Computed values

## Mg2ZnO3 (Immm), +2.4% shear strain between [010] and [100]
DFT-PBEsol results
energy relative to the unstrained cell: 2.114 meV/atom
shear stress: 2.966 GPa

## hexagonal cadmium telluride, +1.5% biaxial strain in the (11-20) plane
Stillinger-Weber (force field) results
energy relative to the unstrained cell: 2.577 meV/atom
mean in-plane stress, positive in tension: 0.795 GPa

## CaMg5P4 (P-3m1), +0.8% biaxial strain in the (0001) plane
DFT-r2SCAN results
energy relative to the unstrained cell: 1.261 meV/atom
mean in-plane stress, positive in tension: 1.216 GPa

## zirconium germanate (Cmmm), -1.5% biaxial strain in the (010) plane
MACE-MPA-0 (machine-learned potential) results
energy relative to the unstrained cell: 9.585 meV/atom
mean in-plane stress, positive in tension: -9.164 GPa

## Ga3Al2N4P (Cm), +1% biaxial strain in the (010) plane
PET-OMat-S (machine-learned potential) results
energy relative to the unstrained cell: 2.470 meV/atom
mean in-plane stress, positive in tension: 2.993 GPa

## RbNa2H3 (Immm), +1.5% uniaxial strain along [001], other dimensions held
DFT-r2SCAN results
energy relative to the unstrained cell: 0.450 meV/atom
uniaxial stress, positive in tension: 0.511 GPa

## CaBi (P6_3/mmc), +1.6% biaxial strain in the (0001) plane
vdW-DF3-opt2 results
remark: doubtful
energy relative to the unstrained cell: 4.345 meV/atom

## ordered In0.75Ga0.25P0.75As0.25 (Pm), -2.25% biaxial strain in the (001) plane
DFT-PBEsol results
energy relative to the unstrained cell: 10.41 meV/atom
mean in-plane stress, positive in tension: -3.042 GPa

## ordered ZnS0.6Te0.4 (C2), +3% uniaxial strain along [010]
Stillinger-Weber (force field) results
energy relative to the unstrained cell: 4.636 meV/atom
uniaxial stress, positive in tension: 2.146 GPa

## InBiO2 (P6_3/mmc), -2.4% biaxial strain in the (11-20) plane
DFT-PBEsol results
remark: doubtful
energy relative to the unstrained cell: 12.34 meV/atom

## ordered MoS0.75Se0.25Te (P3m1), -0.8% biaxial strain in the (0001) plane
r²SCAN+rVV10 results
energy relative to the unstrained cell: 1.861 meV/atom
mean in-plane stress, positive in tension: -1.724 GPa

## indium oxide (C2/m), +1.5% uniaxial strain along [100]
PET-OMAD-S (machine-learned potential) results
energy relative to the unstrained cell: 0.838 meV/atom
uniaxial stress, positive in tension: 1.459 GPa

## beta-beryllium oxide, +3% biaxial strain in the (110) plane
optPBE-vdW results
energy relative to the unstrained cell: 17.79 meV/atom
mean in-plane stress, positive in tension: 12.74 GPa

## fergusonite lanthanum niobate, +1.6% uniaxial strain along [001]
DFT-PBEsol results
energy relative to the unstrained cell: 1.409 meV/atom
uniaxial stress, positive in tension: 2.003 GPa

## CaSnS2 (P4/mmm), -1.5% biaxial strain in the (001) plane
BEEF-vdW results
energy relative to the unstrained cell: 4.962 meV/atom
mean in-plane stress, positive in tension: -2.138 GPa

## Lu2BiSbO6 (R3), -0.5% biaxial strain in the (0001) plane
DFT-PBEsol results
energy relative to the unstrained cell: 0.395 meV/atom
mean in-plane stress, positive in tension: -0.843 GPa